DFT results

| Crystal | Symmetry | System | Functional | Remark | Result |
|---|---|---|---|---|---|
| triclinic GeSi7C2 | No. 1 | - | PBEsol | doubtful: it relaxed to a cell whose proportions differ from the given one's by over 8% | D(E) averaged from about 0.4 eV below to about 0.4 eV above EF 0.087 states/eV per atom |
| Nb2TiSe6 | - | P substituting for Se (next to 1 Nb and 2 Ti) in a sheet, 1 in 18 | r²SCAN | - | D(E) averaged from about 0.4 eV below to about 0.4 eV above EF 0.458 states/eV per atom |
| tetragonal TaW2Mo | No. 123 | - | r²SCAN | - | D(E) averaged from about 0.4 eV below to about 0.4 eV above EF 0.407 states/eV per atom |
| rhombohedral Mg3Pd4Sb | No. 166 | neutral magnesium-site vacancy (8-fold site), 32-atom cell | r2SCAN+D3(BJ)-ATM | - | D(E) averaged from about 0.4 eV below to about 0.4 eV above EF 0.313 states/eV per atom |
| orthorhombic Y2AgAl8 | No. 65 | - | MS-PBEl | - | D(E) averaged from about 0.4 eV below to about 0.4 eV above EF 0.342 states/eV per atom |
| La8P4Se3 | C2/m | - | r²SCAN | - | D(E) averaged from about 0.4 eV below to about 0.4 eV above EF 0.553 states/eV per atom; isotropic shear modulus μ (Hill approximation) 38.24 GPa; Young's modulus E in the Hill approximation 96.38 GPa; polycrystalline Poisson's ratio ν (Hill average) 0.260; polycrystalline longitudinal sound velocity 4.638 km/s; S-wave velocity of the polycrystalline material 2.640 km/s |
| tetragonal PtPd2Al | No. 140 | - | r2SCAN+rVV10 | - | D(E) averaged from about 0.4 eV below to about 0.4 eV above EF 0.543 states/eV per atom |
| NbWOs6 | P-3m1 | - | LDA | - | D(E) averaged from about 0.4 eV below to about 0.4 eV above EF 0.908 states/eV per atom |
| tetragonal GaAlNP | No. 115 | tin at the aluminum position, 1 in 8 | PBEsol | - | D(E) averaged from about 0.4 eV below to about 0.4 eV above EF 0.071 states/eV per atom |
| tetragonal YRh4Si2 | No. 136 | neutral silicon-site vacancy, 28-atom cell | PBEsol | - | D(E) averaged from about 0.4 eV below to about 0.4 eV above EF 0.740 states/eV per atom |
| Au5Ag6Cu | Immm | - | optPBE-vdW | - | D(E) averaged from about 0.4 eV below to about 0.4 eV above EF 0.271 states/eV per atom |
| tetragonal Mg14InSn | No. 123 | silver at the magnesium position (site 2 of 5), 1 in 28 | PBEsol | - | D(E) averaged from about 0.4 eV below to about 0.4 eV above EF 0.392 states/eV per atom |
| NbIr3 | Pm-3m | Li substituting for Nb, 1 in 8 | LDA | - | D(E) averaged from about 0.4 eV below to about 0.4 eV above EF 0.589 states/eV per atom |
| Sc4PdPt17Bi2 | I4mm | - | HISS | - | D(E) averaged from about 0.4 eV below to about 0.4 eV above EF 0.379 states/eV per atom |
| ZrTa2AlC2 | P63/mmc | neutral Al vacancy, 48-atom cell | HSE06 | doubtful: the average over energy may be far from the value at the Fermi level itself, and can even change the other way | D(E) averaged from about 0.4 eV below to about 0.4 eV above EF 0.267 states/eV per atom |
| tetragonal YCu2Ga2 | No. 129 | neutral gallium-on-copper antisite defect (4-fold site), 30-atom cell | r2SCAN+SOC | - | D(E) averaged from about 0.4 eV below to about 0.4 eV above EF 0.393 states/eV per atom |
| tetragonal ZrTi2NbN4 | No. 99 | tin at the titanium position (site 1 of 2), 1 in 8 | HSE06 | - | D(E) averaged from about 0.4 eV below to about 0.4 eV above EF 0.317 states/eV per atom |
| monoclinic HfNbCoGe2 | No. 12 | - | PBEsol | - | D(E) averaged from about 0.4 eV below to about 0.4 eV above EF 0.577 states/eV per atom |
| Heusler HfNi2Al | Fm-3m | - | MS0 | - | D(E) averaged from about 0.4 eV below to about 0.4 eV above EF 0.653 states/eV per atom |
| trigonal Hf3Ti3GeSi2 | No. 157 | zirconium at the hafnium position, 1 in 9 | optB88-vdW | - | D(E) averaged from about 0.4 eV below to about 0.4 eV above EF 0.729 states/eV per atom |
| hexagonal CeNi4B | No. 191 | - | PBEsol | - | D(E) averaged from about 0.4 eV below to about 0.4 eV above EF 1.274 states/eV per atom |
| hexagonal UPd2Al3 | No. 191 | neutral palladium-on-uranium antisite defect, 36-atom cell | PBEsol | not the ground state | D(E) averaged from about 0.4 eV below to about 0.4 eV above EF 1.206 states/eV per atom; spin polarization near EF 58.78 %; total magnetic moment per cell 11.09 Bohr magnetons; maximum spin magnetic moment on a single atom 2.033 Bohr magnetons |
| InSb-IV | Cmcm | Hf substituting for In (site 1 of 2), 1 in 12 | HSE12 | - | D(E) averaged from about 0.4 eV below to about 0.4 eV above EF 0.286 states/eV per atom |
| orthorhombic TaWSi | No. 62 | neutral tantalum-on-silicon antisite defect, 24-atom cell | HSE06 | - | D(E) averaged from about 0.4 eV below to about 0.4 eV above EF 0.436 states/eV per atom |
| cubic CuGa5O8 | No. 216 | chlorine at the oxygen position (next to 4 Ga), 1 in 16 | HSE06 | - | D(E) averaged from about 0.4 eV below to about 0.4 eV above EF 0.026 states/eV per atom; spin polarization near EF 37.75 %; total magnetic moment per cell 0.892 Bohr magnetons; maximum spin magnetic moment on a single atom 0.283 Bohr magnetons |
| trigonal Ag2Cu | No. 164 | neutral copper-site vacancy (12-fold site), 36-atom cell | r²SCAN | - | D(E) averaged from about 0.4 eV below to about 0.4 eV above EF 0.271 states/eV per atom |
| hexagonal Mn3Sn | No. 194 | yttrium at the tin position, 1 in 6 | r²SCAN | doubtful: the cell isn't fully relaxed | D(E) averaged from about 0.4 eV below to about 0.4 eV above EF 0.721 states/eV per atom; spin polarization near EF -45.19 %; total magnetic moment per cell 65.32 Bohr magnetons; maximum spin magnetic moment on a single atom 3.748 Bohr magnetons |
| PtCu3Zn4 | Pmma | - | optB88-vdW | - | D(E) averaged from about 0.4 eV below to about 0.4 eV above EF 0.287 states/eV per atom |
| A15 Nb3Ge | Pm-3n | - | optB88-vdW | - | D(E) averaged from about 0.4 eV below to about 0.4 eV above EF 1.112 states/eV per atom |
| tetragonal Mg14YSc | No. 123 | - | EV93 | - | D(E) averaged from about 0.4 eV below to about 0.4 eV above EF 0.512 states/eV per atom |
| cubic MnCoPtAl | No. 216 | - | r²SCAN | - | D(E) averaged from about 0.4 eV below to about 0.4 eV above EF 0.241 states/eV per atom; spin polarization near EF 51.71 %; maximum spin magnetic moment on a single atom 3.623 Bohr magnetons |
| CuGeAsS | R3m | P substituting for As, 25% P | r²SCAN | - | D(E) averaged from about 0.4 eV below to about 0.4 eV above EF 0.094 states/eV per atom |